Computed values

DD-r2SCAN + one-dimensional multiphonon theory with HSE06 coupling gives N on C's site next to interstitial N in 4H-SiC (P63mc) (on the quasi-cubic site of C, net spin 1 μB at charge +1 and 0 μB at charge 0, in a metastable form at charge 0) (remark: it has rearranged away from the named sites; the carrier changes its orbital on the way; from an extrapolated curve; such values missed their lab check badly, and real capture can be far faster) a direct multiphonon capture cross-section at 300 K (hole capture at charge 0) of 2.9e-15 cm².